A Hf-on-Zr substitution (site 1 of 3) in Zr5TiN6 (No. 12) (site fraction 1/15) was studied in GGA-PBEsol, where its substitutional energy equals 0.1 eV.
The neutral Au vacancy in Ti4AuC2Sb (No. 187) (vs. pure elements, 32 atoms/cell) was studied in MACE-MPA-0 (machine-learned potential), where its E_f equals 1.7 eV.
The (0001) surface of Au2Zn3 (P-3m1) (10.6 Å film) was studied in HSE (remark: doubtful: it includes the strain energy of another functional's geometry), where its E_surf equals 1.0 J m-2.
Within r²SCAN, an Ag-on-Ni substitution in Rh3Ni (No. 221) (site fraction 1/8) is found to have a lattice constant a of 3.762 Å, a mean distance between the dopant and its 12 nearest neighbours of 2.718 Å and an atomic volume change ΔΩ/Ω0 of 1.448 %.